DFT results

* Fe$_{3}$CoNi$_{6}$ (P2$_{1}$/m, monoclinic), (010) face, 6.0 Å film: DFT (PBEsol) DOS within ~0.2 eV of E$_{F}$ 1.043 states/eV per atom, electron spin polarization in an energy window around E$_{F}$ -69.79 %, maximum local spin moment 2.888 μB